r2SCAN-D4/SMD//B3LYP-D4 predicts that the aqueous cleavage of the Si-O bond of Si(OSiH3)(OH)2-OSiH3 (a cluster model of SiO2) by NH3 (3 further explicit waters, etchant at 1 mol/L, associative path) (remark: this method missed its lab check) has a relative free energy ΔG of the adduct INT3 at 25 °C with the separated reactants as reference of 98.5 kJ/mol, a ΔG(isolated reactants → Si–O cleavage TS4) at 25 °C of 107.3 kJ/mol and a ΔG of the product complex vs. separated reactants (25 °C) of 51.7 kJ/mol. PBE0-D3(BJ)/SMD//B3LYP-D4 gives the cleavage of the Si–N bond of the silicon nitride cluster model SiF$_3$-N(SiH$_3$)$_2$ by HF in aqueous solution (3 further explicit waters, etchant at 1 mol/L, associative path) (remark: this method missed its lab check) a relative free energy ΔG of the adduct INT3 at 25 °C with the separated reactants as reference of -20.8 kJ/mol, a ΔG(isolated reactants → Si–N cleavage TS4) at 25 °C of -10.2 kJ/mol and a ΔG of the product complex vs. separated reactants (25 °C) of -34.1 kJ/mol. LC-ωPBE-D3(BJ)/SMD//B3LYP-D4 gives Si–N bond cleavage in Si(OH)$_3$-NHCH$_3$ (a cluster model of SiCN) by F⁻ in aqueous solution (3 further explicit waters, etchant at 1 mol/L, associative path) (remark: this method missed its lab check) a relative free energy ΔG of the adduct INT3 at 25 °C with the separated reactants as reference of 5.9 kJ/mol, a ΔG(isolated reactants → Si–N cleavage TS4) at 25 °C of 21.9 kJ/mol and a ΔG of the product complex vs. separated reactants (25 °C) of 3.3 kJ/mol. ωB97M-V/C-PCM//B3LYP-D4 predicts that the aqueous reaction of the HF$_2$⁻ ion with Sn(OH)$_3$–OSi(OH)$_3$ (a molecular model of tin silicate) to cleave the Sn–O linkage (3 further explicit waters, etchant at 1 mol/L, a path on which the metal first binds the new group) (remark: this method missed its lab check; includes the metal's uptake of water; the metal may hold too few waters; forms with a further bridge, which can be much lower, were left out) has a Gibbs free energy at 25 °C of the 3rd intermediate (bond uncleaved, newly coordinated non-aqua ligand on the metal) minus that of the isolated reactants of -96.9 kJ/mol, a ΔG(isolated reactants → Sn–O cleavage TS4) at 25 °C of -62.0 kJ/mol and a ΔG of the product complex vs. separated reactants (25 °C) of -102.3 kJ/mol. ωB97M-V/SMD//B3LYP-D4 gives the aqueous cleavage of the Si-N bond of Si(OH)3-NHSiH3 (a cluster model of silicon nitride) by HO2⁻ (keeping its O-O bond) (3 further explicit waters, etchant at 1 mol/L, associative path) (remark: this method missed its lab check) a relative free energy ΔG of the adduct INT3 at 25 °C with the separated reactants as reference of 19.0 kJ/mol and a ΔG of the product complex vs. separated reactants (25 °C) of -24.0 kJ/mol. r2SCAN-D4/SMD//B3LYP-D4 gives the aqueous reaction of the HF$_2$⁻ ion with Al(OH)$_2$(H$_2$O)–OSi(OH)$_3$ (a molecular model of aluminum silicate) to cleave the Al–O linkage (3 further explicit waters, etchant at 1 mol/L, a path on which the metal first binds the new group) (remark: this method missed its lab check; includes the metal's uptake of water; the metal may hold too few waters; forms with a further bridge, which can be much lower, were left out) a Gibbs free energy at 25 °C of the 3rd intermediate (bond uncleaved, newly coordinated non-aqua ligand on the metal) minus that of the isolated reactants of -57.0 kJ/mol and a ΔG of the product complex vs. separated reactants (25 °C) of -73.4 kJ/mol. PBE0-D3(BJ)/SMD//B3LYP-D4 predicts that the aqueous cleavage of the Sb-O bond of Sb(OH)2-OSb(OH)2 (a cluster model of the native oxide of a III-V compound of Sb) by F⁻ (3 further explicit waters, etchant at 1 mol/L, associative path) (remark: this method missed its lab check) has a relative free energy ΔG of the adduct INT3 at 25 °C with the separated reactants as reference of 55.3 kJ/mol and a ΔG of the product complex vs. separated reactants (25 °C) of 36.0 kJ/mol. r2SCAN-D4/SMD//B3LYP-D4 predicts that the aqueous cleavage of the Si-N bond of SiH(NH2)2-NHSiH3 (a cluster model of hydrogen-rich nitride or polysilazane) by HF with H3O⁺ (3 further explicit waters, etchant at 1 mol/L, its parts already together, associative path) (remark: this method missed its lab check) has a relative free energy ΔG of the adduct INT3 at 25 °C with the separated reactants as reference of -136.0 kJ/mol, a ΔG(isolated reactants → Si–N cleavage TS4) at 25 °C of -116.7 kJ/mol and a ΔG of the product complex vs. separated reactants (25 °C) of -144.3 kJ/mol. PBE0-D3(BJ)/SMD//B3LYP-D4 predicts that the aqueous-phase reaction of H$_2$O$_2$ with the aluminum silicate model cluster Al(OH)$_2$(H$_2$O)–OSi(OH)$_3$ that breaks the Al–O bond but preserves the O–O bond (3 further explicit waters, etchant at 1 mol/L, a path on which the metal first binds the new group) (remark: this method missed its lab check; includes the metal's uptake of water; the metal may hold too few waters; forms with a further bridge, which can be much lower, were left out) has a Gibbs free energy at 25 °C of the 3rd intermediate (bond uncleaved, newly coordinated non-aqua ligand on the metal) minus that of the isolated reactants of 28.5 kJ/mol, a ΔG(isolated reactants → Al–O cleavage TS4) at 25 °C of 47.0 kJ/mol and a ΔG of the product complex vs. separated reactants (25 °C) of 13.0 kJ/mol. LC-ωPBE-D3(BJ)/SMD//B3LYP-D4 gives the reaction of the OH⁻ anion with GeCl$_3$–OGeH$_3$ (model compound for GeO$_2$) that cleaves the Ge–O linkage in water (3 further explicit waters, etchant at 1 mol/L, associative path) (remark: this method missed its lab check) a relative free energy ΔG of the adduct INT3 at 25 °C with the separated reactants as reference of -38.0 kJ/mol, a ΔG(isolated reactants → Ge–O cleavage TS4) at 25 °C of -24.6 kJ/mol and a ΔG of the product complex vs. separated reactants (25 °C) of -47.7 kJ/mol. ωB97M-V/C-PCM//B3LYP-D4 gives the H2NCH2CH2NH2-assisted aqueous reaction Si(NH$_2$)$_2$(OH)-NHSiH$_3$ + H2O (Si–N cleavage, silicon nitride cluster model) (3 further explicit waters, etchant at 1 mol/L, associative path) (remark: this method missed its lab check) a relative free energy ΔG of the adduct INT3 at 25 °C with the separated reactants as reference of 26.5 kJ/mol, a ΔG(isolated reactants → Si–N cleavage TS4) at 25 °C of 36.7 kJ/mol and a ΔG of the product complex vs. separated reactants (25 °C) of -15.0 kJ/mol. ωB97M-V/C-PCM//B3LYP-D4 gives the rupture of the Si–N linkage of Si(NH$_2$)$_3$–NHSiH$_3$ (a molecular model of silicon nitride) by H$_3$PO$_4$ and H$_3$O⁺ acting together in water (3 further explicit waters, etchant at 1 mol/L, its parts already together, associative path) (remark: this method missed its lab check) a relative free energy ΔG of the adduct INT3 at 25 °C with the separated reactants as reference of -119.2 kJ/mol, a relative Gibbs energy of TS4 (2 H transfers, 25 °C, separated reactants taken as zero) of -120.8 kJ/mol, a ΔG for forming the fourth intermediate, an adduct, from the isolated reactants at 25 °C of -140.1 kJ/mol, a ΔG(TS5) vs. separated reactants (H transfer, 25 °C) of -127.7 kJ/mol, a Gibbs free energy at 25 °C of adduct intermediate Int5 referenced to the infinitely separated reactants of -139.3 kJ/mol and a ΔG(TS6, Si–N cleavage) vs. separated reactants at 25 °C of -107.3 kJ/mol.